Computed values

Ta2TiSi3C6 in P3m1, B substituting for C (site 5 of 6), 1 in 18; BEEF-vdW (remark: doubtful: it includes the strain energy of another functional's geometry); substitution energy E$_{sub}$: 1.28 eV
YFeSi in P4/nmm, La substituting for Y, 1 in 8; SevenNet-0 (machine-learned potential); substitution energy E$_{sub}$: 0.23 eV